compound & space group & case & theory & remark & Q$_{eff}$ (Si vacancy, ∥ c, 300 °C), formation plus migration [eV] & Q$_{eff}$ (W vacancy, ∥ c, 300 °C), formation plus migration [eV] & c-axis effective activation energy for diffusion mediated by Si interstitials at 300 °C, E$_{f}$ + E$_{m}$ [eV] \\
\hline
WSi$_{2}$ & I4/mmm & 0.2 at.% excess W & RPBE + dilute-defect thermodynamics & the same calculation in r2SCAN missed its lab check on diffusion in compounds; may not be converged with the cell's size & 1.64 & 11.19 & 8.93 \\